Simulation summary

Within r²SCAN+rVV10, ordered Sr<sub>0.75</sub>Ca<sub>0.25</sub>Po in Cmmm is found to have a hull distance of 7 meV per atom, a cohesive energy per atom of 3.95 eV atom⁻¹, a ρ of 6.19 g/cm³ and a formation energy per atom including spin-orbit coupling of -1.613 eV atom⁻¹.

Within r²SCAN+rVV10, C<sub>12</sub>H<sub>14</sub>Cl<sub>4</sub>N<sub>2</sub>O<sub>2</sub>U in P-1 is found to have a 3p orbital population per Cl atom (occupied states) of 5.5 and a band center ε_3p − E<sub>VBM</sub> of occupied Cl states of -0.94 eV.